DFT results

C24H22CoN8O4S2 (P-1, #2) by r2SCAN+rVV10 → effective density of states at the valence band edge at 300 K 6.7e+20 per cm³, valence-band separation Ev1 − Ev2 within the VBM spin channel 0.05 eV, E_VBM − E_VBM(opposite spin) 0.34 eV